Computed values

rhombohedral AgInS2 in R-3m, No. 166 by DFT-PBEsol -> E_f -0.4 eV per atom